Calculated properties

Ru2Zn3Sn2 (Pnma) by r²SCAN (remark: metallic, and in good metals electrons carry most of the heat) -> ratio of bulk to shear moduli (K/G) 1.93, v_l 4.95 km/s, transverse sound velocity 2.74 km/s, average acoustic velocity 3.05 km/s, θ_Debye 356 K, κ_min 0.89 W/(m·K)
orthorhombic Bi2CoRuO8 (Cmmm) by r2SCAN+U -> ratio of bulk to shear moduli (K/G) 2.08, v_l 5.72 km/s, transverse sound velocity 3.09 km/s, average acoustic velocity 3.45 km/s, θ_Debye 445 K, κ_min 1.2 W/(m·K)
MnHfSb2O8 (Cmmm) by r2SCAN+U -> ratio of bulk to shear moduli (K/G) 2.06, v_l 6.72 km/s, transverse sound velocity 3.65 km/s, average acoustic velocity 4.07 km/s, θ_Debye 529 K, κ_min 1.5 W/(m·K)
orthorhombic Ir3B2 (Fdd2) by r²SCAN (remark: metallic, and in good metals electrons carry most of the heat) -> ratio of bulk to shear moduli (K/G) 3.39, v_l 4.96 km/s, transverse sound velocity 2.28 km/s, average acoustic velocity 2.57 km/s, θ_Debye 336 K, κ_min 1.0 W/(m·K)